DFT results

Within RPBE on rescaled r²SCAN geometries, a freestanding 0.62 nm thick membrane with (010) surface orientation, made of orthorhombic titanium disilicide (Fddd) (at 300 K with current in the [10-1] direction, ordered hydrogen adatoms on the upper surface at 4.9 per nm², 9 atomic planes, both surfaces ending in silicon and cut 0.72 Å above the nearest underlying titanium plane, axes a, b, c in order of increasing length) (remark: not checked against measurements) is found to have a width-normalized ballistic conductance of 2.66 G₀/nm, a conductance per unit cross-section in the ballistic limit of 0.331 ×10¹⁵ S/m², a ballistic conductance per unit area relative to bulk of 0.575, a conductivity relative to bulk at the same constant relaxation time of 0.262 and a ballistic conductance normalized to the clean-film value in the same crystallographic direction of 0.731.

A freestanding 5 nm thick membrane with (111) surface orientation, made of cubic gold (Fm-3m) (at 300 K, for charge transport in the [10-1] direction in a slab of 21 atomic planes) was studied in RPBE on rescaled r²SCAN geometries (remark: not checked against measurements), where its width-normalized ballistic conductance equals 56.4 G₀/nm, its conductance per unit cross-section in the ballistic limit equals 0.859 ×10¹⁵ S/m², its ballistic conductance per unit area relative to bulk equals 0.984 and its conductivity relative to bulk at the same constant relaxation time equals 0.947.

Within PBEsol + non-self-consistent spin-orbit coupling on rescaled r²SCAN geometries, a freestanding 1.78 nm thick membrane with (111) surface orientation, made of cubic osmium monosilicide (Pm-3m) (conduction along [1-21] at 300 K, 21 layers of atoms, each face ending in silicon) (remark: not checked against measurements) is found to have a width-normalized ballistic conductance of 9.23 G₀/nm, a conductance per unit cross-section in the ballistic limit of 0.401 ×10¹⁵ S/m², a ballistic conductance per unit area relative to bulk of 1.17 and a conductivity relative to bulk at the same constant relaxation time of 0.693.

A freestanding 1.75 nm thick membrane with (112) surface orientation, made of tetragonal niobium phosphide (I4_1md) ([1-10] transport at 300 K, 16 atomic planes, top and bottom surfaces differ, upper one terminated by Nb) was studied in RPBE on rescaled r²SCAN geometries (remark: not checked against measurements; functionals differ widely on its moments), where its width-normalized ballistic conductance equals 3.42 G₀/nm, its conductance per unit cross-section in the ballistic limit equals 0.151 ×10¹⁵ S/m², its ballistic conductance per unit area relative to bulk equals 2.20 and its conductivity relative to bulk at the same constant relaxation time equals 1.05.

Within RPBE on rescaled r²SCAN geometries, a freestanding 1.2 nm thick membrane with (10-10) surface orientation, made of hexagonal niobium disilicide (P6_222) (17-layer slab, Si-terminated on both sides, outermost Si–Si interlayer spacing 0.66 Å before relaxation, transport along [1-210] at 300 K) (remark: not checked against measurements) is found to have a width-normalized ballistic conductance of 3.53 G₀/nm, a conductance per unit cross-section in the ballistic limit of 0.226 ×10¹⁵ S/m², a ballistic conductance per unit area relative to bulk of 0.638 and a conductivity relative to bulk at the same constant relaxation time of 0.310.

Within RPBE on rescaled r²SCAN geometries, a freestanding 1.83 nm thick membrane with (100) surface orientation, made of cubic Al2Sc (Fd-3m) (19 atomic planes, Al termination top and bottom, 300 K, I ∥ the less conductive in-plane <110> axis) (remark: not checked against measurements) is found to have a ballistic conductance per unit width for a Fermi level shift of -0.2 eV of 9.46 G₀/nm, a ballistic conductance per unit width for a Fermi level shift of -0.1 eV of 9.20 G₀/nm, a ballistic conductance per unit width for a Fermi level shift of +0.1 eV of 8.07 G₀/nm and a ballistic conductance per unit width for a Fermi level shift of +0.2 eV of 7.90 G₀/nm.

A freestanding 1.27 nm thick membrane with (110) surface orientation, made of tetragonal titanium aluminide (P4/mmm) (indices referred to the 4-atom cell, 9 layers, both surfaces Al-terminated, 300 K, current along [1-10]) was studied in r2SCAN (remark: not checked against measurements; a lower magnetic state may have been missed), where its width-normalized ballistic conductance equals 10.4 G₀/nm, its conductance per unit cross-section in the ballistic limit equals 0.634 ×10¹⁵ S/m², its ballistic conductance per unit area relative to bulk equals 0.754 and its conductivity relative to bulk at the same constant relaxation time equals 0.641.

A freestanding 2.9 nm thick membrane with (100) surface orientation, made of cubic purple gold (Fm-3m) (conduction along [001] at 300 K, 19 layers of atoms, each face ending in aluminum) was studied in PBEsol on rescaled r²SCAN geometries (remark: not checked against measurements), where its ballistic conductance per unit width for a Fermi level shift of -0.2 eV equals 28.1 G₀/nm, its ballistic conductance per unit width for a Fermi level shift of -0.1 eV equals 27.9 G₀/nm, its ballistic conductance per unit width for a Fermi level shift of +0.1 eV equals 28.4 G₀/nm and its ballistic conductance per unit width for a Fermi level shift of +0.2 eV equals 25.6 G₀/nm.

Within r2SCAN, a freestanding 1.47 nm thick membrane with (100) surface orientation, made of orthorhombic Cu3Al (Pmmn) (a shorter than b, 7 atomic layers, 300 K, current along [010]) (remark: not checked against measurements) is found to have a ballistic conductance per unit width for a Fermi level shift of -0.2 eV of 16.4 G₀/nm, a ballistic conductance per unit width for a Fermi level shift of -0.1 eV of 16.3 G₀/nm, a ballistic conductance per unit width for a Fermi level shift of +0.1 eV of 18.0 G₀/nm and a ballistic conductance per unit width for a Fermi level shift of +0.2 eV of 18.5 G₀/nm.

Within PBEsol on rescaled r²SCAN geometries, a freestanding 1.24 nm thick membrane with (100) surface orientation, made of cubic triniobium aluminide (Pm-3n) (9 atomic layers thick, two Al/Nb-terminated surfaces, T = 300 K, current parallel to the more resistive in-plane <100> axis) (remark: not checked against measurements; functionals differ widely on its moments) is found to have a width-normalized ballistic conductance of 8.49 G₀/nm, a conductance per unit cross-section in the ballistic limit of 0.537 ×10¹⁵ S/m², a ballistic conductance per unit area relative to bulk of 0.555 and a conductivity relative to bulk at the same constant relaxation time of 0.421.

Within PBEsol + non-self-consistent spin-orbit coupling on rescaled r²SCAN geometries, a free-standing 3.05 nm thick (10-10) film of TaN (P-6m2) (24 atomic layers, unlike faces with the top one Ta-terminated, 300 K, current along [0001]) (remark: not checked against measurements) is found to have a width-normalized ballistic conductance of 7.51 G₀/nm, a conductance per unit cross-section in the ballistic limit of 0.192 ×10¹⁵ S/m², a ballistic conductance per unit area relative to bulk of 12.9 and a conductivity relative to bulk at the same constant relaxation time of 10.4.